First-principles data

## reaction Sc(Me-amd)3(g) → Sc(s) + 3 C2H4(g) + 6 HCN(g) + 9/2 H2(g), Me-amd: N,N'-dimethylacetamidinate
optB88-vdW//rev-vdW-DF2 results
remark: this method missed its lab check, putting depositions too far uphill
electronic energy change of the reaction, ΔE: 16.03 eV
thermodynamic driving force as ΔG of reaction at 200 °C, each gas at 1 bar: 5.79 eV
thermodynamic driving force as ΔG of reaction at 300 °C, each gas at 1 bar: 4.00 eV
thermodynamic driving force as ΔG of reaction at 400 °C, each gas at 1 bar: 2.21 eV

## reaction 15 AlH3(N(CH3)3)(g) + 2 IrF6(g) → Ir2Al9(s) + 6 AlHF2(g) + 15 N(CH3)3(g) + 39/2 H2(g)
RPBE//rev-vdW-DF2 results
remark: this method missed its lab check, putting depositions too far uphill
electronic energy change of the reaction, ΔE: -33.14 eV
thermodynamic driving force as ΔG of reaction at 200 °C, each gas at 1 bar: -48.51 eV
thermodynamic driving force as ΔG of reaction at 300 °C, each gas at 1 bar: -51.47 eV
thermodynamic driving force as ΔG of reaction at 400 °C, each gas at 1 bar: -54.45 eV

## reaction Ru(EtCp)2(g) + SiH3N(CH3)2(g) → RuSi(s) + 2 cyclo[C(CHCH3)CHCHCHCH](g) + CH3NCH2(g) + 3 H2(g)
optB88-vdW//rev-vdW-DF2 results
remark: this method missed its lab check, putting depositions too far uphill
electronic energy change of the reaction, ΔE: 2.64 eV
thermodynamic driving force as ΔG of reaction at 200 °C, each gas at 1 bar: -0.67 eV
thermodynamic driving force as ΔG of reaction at 300 °C, each gas at 1 bar: -1.24 eV
thermodynamic driving force as ΔG of reaction at 400 °C, each gas at 1 bar: -1.82 eV

## reaction 1/2 [CoCl2]2(g) + 6 SiHCl3(g) → CoSi(s) + 5 SiCl4(g) + 3 H2(g)
rev-vdW-DF2 results
remark: this method missed its lab check, putting depositions too far uphill
electronic energy change of the reaction, ΔE: -3.38 eV
thermodynamic driving force as ΔG of reaction at 200 °C, each gas at 1 bar: -3.57 eV
thermodynamic driving force as ΔG of reaction at 300 °C, each gas at 1 bar: -3.59 eV
thermodynamic driving force as ΔG of reaction at 400 °C, each gas at 1 bar: -3.61 eV

## reaction Ir(C2H4)2Cp(g) + 20 N2O(g) → Ir(s) + 9 CO2(g) + 9/2 H2(g) + 20 N2(g) + 2 H2O(g)
optB88-vdW//rev-vdW-DF2 results
remark: this method missed its lab check, putting depositions too far uphill
electronic energy change of the reaction, ΔE: -48.85 eV
thermodynamic driving force as ΔG of reaction at 200 °C, each gas at 1 bar: -60.26 eV
thermodynamic driving force as ΔG of reaction at 300 °C, each gas at 1 bar: -62.30 eV
thermodynamic driving force as ΔG of reaction at 400 °C, each gas at 1 bar: -64.38 eV

## reaction Ru(tmm)(CO)3(g) + 11 O3(g) → Ru(s) + 4 CO2(g) + 3 CO(g) + 11 O2(g) + 3 H2O(g), tmm: trimethylenemethane
RPBE//rev-vdW-DF2 results
remark: this method missed its lab check, putting depositions too far uphill
electronic energy change of the reaction, ΔE: -36.82 eV
thermodynamic driving force as ΔG of reaction at 200 °C, each gas at 1 bar: -42.98 eV
thermodynamic driving force as ΔG of reaction at 300 °C, each gas at 1 bar: -44.28 eV
thermodynamic driving force as ΔG of reaction at 400 °C, each gas at 1 bar: -45.54 eV

## reaction MoOF4(g) + 2 Al(CH3)3(g) → Mo(s) + 2 Al(CH3)F2(g) + CO(g) + 3 CH4(g)
optB88-vdW//rev-vdW-DF2 results
remark: this method missed its lab check, putting depositions too far uphill
electronic energy change of the reaction, ΔE: -4.06 eV
thermodynamic driving force as ΔG of reaction at 200 °C, each gas at 1 bar: -5.72 eV
thermodynamic driving force as ΔG of reaction at 300 °C, each gas at 1 bar: -6.06 eV
thermodynamic driving force as ΔG of reaction at 400 °C, each gas at 1 bar: -6.39 eV

## the reaction 1/2 [RhCl(PF3)2]2(g) + 1/10 Si2H6(g) → Rh(s) + 2 PF3(g) + 1/5 SiCl2(g) + 3/5 HCl(g)
optB88-vdW//rev-vdW-DF2 results
remark: this method missed its lab check, putting depositions too far uphill
electronic energy change of the reaction, ΔE: 1.07 eV
thermodynamic driving force as ΔG of reaction at 200 °C, each gas at 1 bar: -0.74 eV
thermodynamic driving force as ΔG of reaction at 300 °C, each gas at 1 bar: -1.09 eV
thermodynamic driving force as ΔG of reaction at 400 °C, each gas at 1 bar: -1.42 eV

## overall reaction Pt(CH2CHCH2)2(g) + (1/3) Si3H8(g) = PtSi(s) + 2 CH3CHCH2(g) + (1/3) H2(g)
optB88-vdW//rev-vdW-DF2 results
remark: this method missed its lab check, putting depositions too far uphill
electronic energy change of the reaction, ΔE: -3.39 eV
thermodynamic driving force as ΔG of reaction at 200 °C, each gas at 1 bar: -4.01 eV
thermodynamic driving force as ΔG of reaction at 300 °C, each gas at 1 bar: -4.16 eV
thermodynamic driving force as ΔG of reaction at 400 °C, each gas at 1 bar: -4.31 eV

## overall reaction W(CH3)6(g) + 2 SiH2I2(g) = WSi2(s) + 6 CH3(g) + 4 HI(g)
optB88-vdW//rev-vdW-DF2 results
remark: this method missed its lab check, putting depositions too far uphill
electronic energy change of the reaction, ΔE: 9.27 eV
thermodynamic driving force as ΔG of reaction at 200 °C, each gas at 1 bar: 3.76 eV
thermodynamic driving force as ΔG of reaction at 300 °C, each gas at 1 bar: 2.77 eV
thermodynamic driving force as ΔG of reaction at 400 °C, each gas at 1 bar: 1.79 eV

## reaction Al(C2H5)3(g) + Rh(CH2CHCH2)(CO)2(g) → RhAl(s) + CH3CHCH2(g) + 3 C2H4(g) + 2 CO(g) + H2(g)
optB88-vdW//rev-vdW-DF2 results
remark: this method missed its lab check, putting depositions too far uphill
electronic energy change of the reaction, ΔE: 1.22 eV
thermodynamic driving force as ΔG of reaction at 200 °C, each gas at 1 bar: -2.35 eV
thermodynamic driving force as ΔG of reaction at 300 °C, each gas at 1 bar: -3.01 eV
thermodynamic driving force as ΔG of reaction at 400 °C, each gas at 1 bar: -3.65 eV

## reaction Ti(CH3CH(CH3)O)4(g) + Si2Cl6(g) + H2(g) → TiSi2(s) + 4 CH3C(CH3)O(g) + 6 HCl(g)
RPBE//rev-vdW-DF2 results
remark: this method missed its lab check, putting depositions too far uphill
electronic energy change of the reaction, ΔE: 8.40 eV
thermodynamic driving force as ΔG of reaction at 200 °C, each gas at 1 bar: 2.50 eV
thermodynamic driving force as ΔG of reaction at 300 °C, each gas at 1 bar: 1.42 eV
thermodynamic driving force as ΔG of reaction at 400 °C, each gas at 1 bar: 0.34 eV